Simulation summary

formula & symmetry & system & theory & remark & result \\
\hline
ZrS3 & P21/m & Ga substituting for S (site 2 of 3), 1 in 36 & optB88-vdW & doubtful: it includes the strain energy of another functional's geometry & substitution energy E$_{sub}$ 1.3 eV \\
NiAl$_2$B$_2$ & P4/mbm, #127 & - & PET-OMat-S (machine-learned potential) & - & atomic volume 10 Å^3/atom \\